crystal; symmetry; case; theory; remark; result
glassy In2O3; -; "O atom (bonded to 3 In; 2.78 Å from the defect) at interstitial H (charge +1; as a hydroxyl; nearest metals In at 2.5 Å, In at 2.6 Å, In at 2.7 Å, In at 2.8 Å and In at 2.9 Å)"; HSE06 on r2SCAN geometries; "such values missed their lab check; a learned potential made the glass; the sign means little, as η is near 1"; quadrupole coupling C_Q of ¹⁷O 5.12 MHz
rock salt AlN with Mg on 25% of the cation sites and Zr on 25% of the cation sites; -; stress-free, one quasi-random Al24Mg12Zr12N48 cell; r2SCAN+rVV10; this method missed its lab check; energy relative to the wurtzite phase -19.7 meV per formula unit
adsorbate-free Ru(0001); -; "surface Ru atom (bonded to 9 Ru, and to O and C of the adsorbate; level with the adsorbate-free surface's top heavy atom; one of 2 alike) beside intact adsorbed Co(CO)3(NO), coverage 0.99 per nm²"; PBEsol ΔSCF on r2SCAN+rVV10 geometries; "its lab check passed, but had no case like this; partly dissociated, with a bond stretched by over 18%"; "core-level Ru 3d5/2 binding energy (from the Fermi level, calibrated to one measured line) 279.83 eV; core-level Ru 3d5/2 binding-energy shift (relative to the substrate's own line) -0.17 eV"
O-doped 3C-SiC (F-43m) with 6.25% of the Si sites substituted (3.0×10²¹ cm⁻³); -; periodic array of neutral dopants, at the undoped r2SCAN lattice, site symmetry mm2, no spin-orbit coupling; HSE06 on r2SCAN geometries; not checked against measurements; "shift of the valence band edge on doping (aligned at the host's cores) -0.014 eV; spectral weight kept by the valence band edge 75 %; share of the valence band edge on O 3.9 %; spin splitting of the valence band edge (minority minus majority) 0.017 eV; shift of the conduction band edge on doping (aligned at the host's cores) 0.423 eV; spectral weight kept by the conduction band edge 85 %"
an O vacancy in amorphous In-La oxide (In:La = 5:1); -; mean over sites; DFT-HSE06; "a learned potential made the glass; not checked against measurements; the RPA puts such levels lower in energy; some of its traps are shallow in r2SCAN, and may ionise in a larger cell; at some sites another trap is over 1 eV lower"; "transition level below conduction band (+2/0) -0.40 eV; transition level below conduction band (+2/0, after any downhill hop at each charge) -0.50 eV; transition level below conduction band (+2/0, with both charges kept at one site) -0.27 eV"
SiH3(NMe2) adsorbed on Ge(100)-(2×1), with one SH and one H on each dimer, and every SH on the same side of the row; -; coverage 0.78 per nm², reacted: SiC2H10N (with H from the surface, unbound); rev-vdW-DF2//r2SCAN+rVV10; "not checked against measurements; other products may be lower"; reactive adsorption energy from the gas (negative if exothermic) -0.66 eV
Al2SiO5 with an amorphous structure; -; reaction Al-O + H2 → Al-H + H-O of one molecule with one Al-O bond, at one 1.87 Å bond picked as typical, with the attacked Al bonded to 5 O, and the leaving O to 4 Al at angles of 84°, 123° and 138° to the bond, at the transition state; r2SCAN+rVV10; a learned potential made the glass; "Bader charge of the attacked Al 2.46 e; Bader charge of the leaving O -1.54 e; Bader charge of the molecule's attacking H -0.72 e; Bader charge of the transferred H 0.60 e"
amorphous Ga-Zn mixed oxide with a molar Ga-to-Zn ratio of 1:5; -; "Zn atom (bonded to 4 O; 3.90 Å from the defect) at an O vacancy (charge 0; the missing O was bonded to 1 Ga and 2 Zn; nearest metals Zn at 1.6 Å, Zn at 1.6 Å, Ga at 1.6 Å, Zn at 3.2 Å and Zn at 3.4 Å)"; DFT-r2SCAN; "not checked against measurements; a learned potential made the glass; with the core hole its sign may differ"; "initial-state Zn 1s binding-energy shift (relative to its element's mean in the defect-free film) -0.22 eV; initial-state Zn 1s binding-energy shift (relative to the same atom without the defect) 0.09 eV"
bare Ni(111) substrate; -; ordered monolayer of the phosphonic acid C8H19O3P (R-PO(OH)2 → RPO3* + H2, R = octyl); optB88-vdW on rev-vdW-DF2 geometries; this kind of calculation missed its lab check; packing density with the lowest energy per molecule (out of 3.21, 3.85 and 4.81) 3.21 molecules/nm²
diffusion of the pair of substitutional Cl and a vacancy on Al sites along the Σ3 (111)[1-10] symmetric tilt grain boundary in CsCl-type RhAl; -; -; DFT-r2SCAN; not checked against measurements; "migration barrier (along [1-10]) 1.84 eV; migration barrier (along [11-2]) 1.84 eV; migration barrier in the easiest direction minus the bulk's -0.45 eV; migration barrier in the easiest direction minus the bulk's, plus the segregation energy -2.31 eV"
hydroxylated HfO2(-111) of the monoclinic phase, with 2.3 terminal and 2.3 bridging OH groups per nm²; -; reaction O-H* + GaCl3 → O-GaCl2* + HCl (first ligand exchange), 1.31 nm² cell; r2SCAN+rVV10; -; length of the new Ga-O bond in the product 1.82 Å
wurtzite GaN; P63mc; B on Ga's site next to Mg on Ga's site, charge 0, spin 1/2, about C1 symmetry, nucleus: N with 3 Ga at 1.93 to 1.94 Å, with the most spin; DFT-HSE06; -; net p spin on the atom (in its PAW sphere) 0.532 electrons
Au; Fm-3m; Bi migration by the vacancy mechanism, on Au's site, paired with a vacancy of Au; DFT-r2SCAN; not checked against measurements; "migration barrier (in all three dimensions) 0.47 eV; top of the highest hop in which the guest moves (above the lowest guest-vacancy pair) 0.38 eV; solute-vacancy binding energy (positive if they attract) 0.23 eV"
a-InGaZnO (In:Ga:Zn = 2:1:3); -; "O atom (bonded to 2 In and 2 Zn; 3.83 Å from the defect) at an O vacancy holding one H (charge -1; as H on metal; the missing O was bonded to 2 In and 2 Zn; nearest metals Zn at 1.5 Å, In at 1.7 Å, Zn at 2.1 Å, In at 2.5 Å and In at 3.5 Å)"; DFT-r2SCAN; "such values missed their lab check; a learned potential made the glass; it may ionize in a larger cell; metals trap two of the electrons, and in HSE06 such forms are almost never as stable as charge +1"; "quadrupole coupling C_Q of ¹⁷O -2.25 MHz; field-gradient asymmetry η 0.79"
alpha-calcium fluoride; -; interstitial hydrogen, charge +1, D2h symmetry, atom: the defect's H, with 2 F and 2 Ca as neighbours; DFT-r2SCAN; -; "on-site force constant (stiffest axis, with all other atoms held) 10.1 eV/Å²; on-site force constant (middle axis, with all other atoms held) 9.78 eV/Å²; on-site force constant (softest axis, with all other atoms held) 3.56 eV/Å²; harmonic zero-point energy with H less that with D 76 meV"
NH2/NH-terminated β-Si3N4(10-10) (4.5 and 4.5 nm⁻², respectively); -; reaction N-H* + WF6 → N-WF5* + HF (first ligand exchange), 1.32 nm² cell; r2SCAN+rVV10; -; "highest occupied level of the slab (before the step, relative to vacuum) -4.84 eV; lowest unoccupied level of the slab (before the step, relative to vacuum) -0.72 eV"